First-principles data

Fe2O3 (iron sesquioxide) [R-3c]
functional: BLYP
DOS within ~0.2 eV of E_F: 0.823 states/eV per atom
spin polarisation in the vicinity of the Fermi level: -99.92 %
maximum local spin moment: 0.865 μB
observed: ordered moment 4.9 μB (α, for Fe, 4.2 K)

ZrIr2In [P4/mmm]
functional: r2SCAN
DOS within ~0.2 eV of E_F: 0.327 states/eV per atom
directionally averaged bare plasma frequency: 4.569 eV
ħω_p,ab: 2.495 eV
ħω_p,c: 7.083 eV
product of resistivity and electron mean free path, averaged over directions: 15.35 10⁻¹⁶ Ω m²
resistivity–mean free path product in the basal plane: 43.44 10⁻¹⁶ Ω m²

BaCaCu2Ag2 [P-3m1]
functional: r2SCAN+SOC
DOS within ~0.2 eV of E_F: 0.360 states/eV per atom

InCu2SiS4 [I-42m], keeping the AuCu2SiS4 lattice
functional: rev-vdW-DF2
DOS within ~0.2 eV of E_F: 0.241 states/eV per atom

Y4AgAl3 [Pmmm], keeping the Sc4AgAl3 lattice
functional: PBEsol
DOS within ~0.2 eV of E_F: 0.607 states/eV per atom

SrCuPtGa2 [I-4m2]
functional: r2SCAN+SOC
DOS within ~0.2 eV of E_F: 0.475 states/eV per atom

Ta2Nb2CN [P3m1], -2% (11-20) biaxial strain
functional: r2SCAN
DOS within ~0.2 eV of E_F: 0.358 states/eV per atom
energy difference ΔE with respect to the unstrained lattice: 18.25 meV/atom
average in-plane stress (tensile positive): -11.13 GPa

Zr4AgGa [I422], [100] axis strained uniaxially by -2.4%
functional: LDA
DOS within ~0.2 eV of E_F: 1.212 states/eV per atom